{"compound": "Ag5Fe3Al2S10", "space_group": "Pm", "method": "r2SCAN", "crystallographic density Dx [g/cm³]": 4.28, "signed distance to the hull of all other phases (positive above) [meV atom⁻¹]": 23, "cohesion energy [eV atom⁻¹]": 3.86}
{"compound": "Ca2BaN2", "space_group": "P-3m1, No. 164", "method": "r2SCANh", "theoretical minimum direct band gap [eV]": 2.01, "crystallographic density Dx [g/cm³]": 4.09, "signed distance to the hull of all other phases (positive above) [meV atom⁻¹]": 74}
{"compound": "TiBaN2", "space_group": "I-42d, No. 122", "method": "r2SCAN", "crystallographic density Dx [g/cm³]": 5.19, "signed distance to the hull of all other phases (positive above) [meV atom⁻¹]": 58, "cohesion energy [eV atom⁻¹]": 5.54}
{"compound": "CaCl2", "space_group": "Fm-3m, No. 225", "method": "HSE06", "theoretical minimum direct band gap [eV]": 6.27, "experiment": "CaCl2 (Pnnm): band gap = 10.5 eV (single crystal, XPS and quantum yield)"}
{"compound": "Ag4SrAs2", "space_group": "R-3m, No. 166", "method": "HSE06", "theoretical band-gap energy [eV]": 0.00}
{"compound": "Sn2FeMn2", "space_group": "C2/m, No. 12", "method": "r2SCAN", "magnetic moment [μB per atom]": 1.91}
{"compound": "MgBaLi", "space_group": "Imma, No. 74", "method": "r2SCAN", "magnetic moment [μB per atom]": 0.00}
{"compound": "Cr2Co3Li3O8", "space_group": "F222, No. 22", "method": "r2SCAN+U", "maximum atomic magnetic moment μ_max [μ_B]": 2.95, "magnetization [T]": 0.00, "min(E_non-FM) − EFM [meV per magnetic atom]": -21}
{"compound": "Be2Fe5P", "space_group": "I4/mcm, No. 140", "method": "r2SCAN", "crystallographic density Dx [g/cm³]": 6.51, "signed distance to the hull of all other phases (positive above) [meV atom⁻¹]": 11, "cohesion energy [eV atom⁻¹]": 4.50, "density of states at the Fermi level [per eV per atom]": 0.36}
{"compound": "InCoHf6", "space_group": "P4mm, No. 99", "method": "r2SCAN", "crystallographic density Dx [g/cm³]": 12.51, "signed distance to the hull of all other phases (positive above) [meV atom⁻¹]": 38, "cohesion energy [eV atom⁻¹]": 5.82, "density of states at the Fermi level [per eV per atom]": 0.78}
{"compound": "Os2GaO6", "space_group": "P21/c, No. 14", "method": "r2SCAN", "formation energy per atom [eV atom⁻¹]": -1.33}
{"compound": "AgCoF3", "space_group": "R-3", "method": "r2SCAN+U", "crystallographic density Dx [g/cm³]": 5.35}